Calculated properties

## Co6PtNi in P-6m2, hexagonal, under uniaxial strain of +0.8% in the [0001] direction
PBEsol results
magnetic moment: 1.36 μB per atom